First-principles data

According to r2SCAN meta-GGA, La<sub>4</sub>IrPt (C2/m, monoclinic) has an orbital-resolved DOS at E<sub>F</sub> for La 5d (eV⁻¹ per La atom) of 1.02, an orbital-resolved DOS at E<sub>F</sub> for La 4f (eV⁻¹ per La atom) of 0.096, an orbital-resolved DOS at E<sub>F</sub> for Ir 5d (eV⁻¹ per Ir atom) of 0.14 and an orbital-resolved DOS at E<sub>F</sub> for Pt 5d (eV⁻¹ per Pt atom) of 0.083.